First-principles data

[HSE] N-doped amorphous In-Ga-O (one N_O, In:Ga = 1:5), at the oxygen site whose three bonds to gallium measured 1.84, 1.84 and 1.92 Å before defect formation (remark: a learned potential made the glass; not checked against measurements, and a related check on crystals missed; the RPA puts such levels lower in energy; one site in one model; includes a lasting rearrangement of the glass): transition level ε(−1/+1) measured down from the CBM = 1.04 eV
[ωB97M-V//ωB97X-D3(BJ)] gas-phase dissociation InCl(OtBu) → In(OtBu) + Cl (remark: not checked against measurements): BDE(0 K) = 2.07 eV
[r2SCAN on r2SCAN+rVV10 geometries] bare β-Ga2O3(010), S atom (in C2H5S; bonded to C, and to 2 Ga of the surface) of reacted EtSH (split into C2H5S (on Ga) and H (on O)), coverage 0.73 per nm² (remark: the surface is metastable, as it has a lower form; other products may be lower): ground-state Bader charge of S = -0.49 e, final-state Bader charge of S, including the core-hole charge = -0.31 e, Bader electrons gained by the adsorbate upon core-hole creation (overestimates the charge transfer) = 0.44
[r²SCAN] SiGe (F-43m) with 6.25% of the Ge atoms replaced by N (1.5×10²¹ cm⁻³), ordered alloy host, periodically repeated neutral impurities of 3m point symmetry, r2SCAN lattice of the dopant-free host (remark: not checked against measurements; another form is close in energy, and other methods may prefer it): mean stress-free linear lattice strain = -0.965 %, solute lattice expansion coefficient (linear strain per solute number density) = -6.59 Å³, calculated band gap change due to dopant-induced lattice strain alone = -0.045 eV
[r2SCAN+rVV10] Ge(111), with one H on each top Ge atom, etch step (*Ge)3GeH + NH3(g) → (*Ge)2GeH(NH2) + *GeH (NH3 breaking the Ge-Ge back bond), 1.25 nm² cell: length of the newly formed Ge–N bond in the product = 1.85 angstrom, length of the newly formed Ge–H bond in the product = 1.54 angstrom
[PBEsol + Landauer transport] Ag at the Σ13 (510)[001] symmetric tilt grain boundary in fcc Cu, substituting for Cu, 1.02 solute atoms per nm² (remark: the same calculation in r2SCAN missed its lab check on pure metals' clean boundaries; may not be converged): additional specific resistance due to the solute = 0.008 fΩ m², specific resistance = 0.119 fΩ m², ⟨R⟩, average electron reflection probability = 11.9 %, Landauer–Büttiker conductance per unit area = 0.9976 ×10¹⁵ S/m²
[harmonic free energies on RPBE//rev-vdW-DF2] Cl adatom layer on Ti₅Si₃(0001) terminated by both Si and Ti atoms, slab area 1.44 × 10⁻¹⁴ cm² per cell (remark: not checked against measurements; rough, and ignores reactions; a lower bound, as no denser layer was counted): equilibrium surface density of the adlayer, 200 °C, 10 Pa Cl₂ = 8.3 per nm², equilibrium surface density of the adlayer, 300 °C, 10 Pa Cl₂ = 8.3 per nm², equilibrium surface density of the adlayer, 400 °C, 10 Pa Cl₂ = 8.3 per nm²
[LAK on r2SCAN geometries] underdense amorphous InGaZnO₄ of density 5.53 g/cm³, O atom (bonded to 4 In; 3.51 Å from the defect) at interstitial H (charge -1; as a hydroxyl; nearest metals Ga at 2.3 Å, Zn at 2.4 Å, Zn at 2.7 Å, Ga at 2.8 Å and In at 2.9 Å) (remark: such values missed their lab check; a learned potential made the glass; metals trap two of the electrons, and in HSE06 such forms are almost never as stable as charge +1): ¹⁷O quadrupole coupling constant (C_Q) = 1.95 MHz
[r2SCAN + a Boltzmann size-effect model] ThCr2Si2-type Co₂ScSi₂, monocrystalline with (001) top facet, current flow along [100], zero surface specularity (remark: not checked against measurements; its bulk resistivity comes from a calculation that missed its lab check): resistivity at 295 K for a film thickness of 5 nm = 40.0 uOhm cm, resistivity at 295 K for a film thickness of 10 nm = 29.9 uOhm cm, resistivity at 295 K for a film thickness of 20 nm = 24.2 uOhm cm
[rev-vdW-DF2] substitutional O on one Si site 3.2 Å below the Si-terminated Mo₃Si(110) surface, O displaced from the lattice site after relaxation: height h of O above the top atoms of the bare surface = -2.23 angstrom, O off-centering distance = 1.12 angstrom, minimum O–Mo interatomic distance = 1.99 angstrom, O Bader charge = -1.08 e, maximum host-atom displacement = 0.24 angstrom
[rev-vdW-DF2] reaction Ni(tmeda)(C2H5)Cl* + H* → Ni(tmeda)Cl* + C2H6* on Al/Ni-terminated NiAl(110), tmeda: tetramethylethylenediamine (remark: further bonds break past the saddle): r(Ni···C) of the scissile bond in the transition structure = 2.02 angstrom, d_TS(C-H), forming bond = 1.60 angstrom, ν_imag of the transition state (magnitude, slab frozen) = 774 cm⁻¹, Q_ads^TS (Bader, net) = -0.16 e, change in forward activation energy on including zero-point energy = -0.04 eV
[HSE06 (partly with r2SCAN force constants) + T-matrix and Boltzmann transport] β-SiC, Bᵢ defect, 1×10²⁰ cm⁻³ of defects in the +1 charge state, neglecting phonon-carrier scattering (remark: the same calculation in r2SCAN missed its lab check on dopants that give free carriers; the defect's scattering is probably a little low; may not be converged in the phonon mesh; from a small supercell, whose images affect the defect strongly): κ_L (300 K, boundary MFP 20 nm) = 30.2 W/mK, κ_L (300 K, boundary MFP 100 nm) = 70.1 W/mK, κ_L (300 K, boundary MFP 1000 nm) = 147 W/mK